1. CdHg₃S₂Te₂ in R3m, rhombohedral: r²SCAN ΔEf -0.3 eV/atom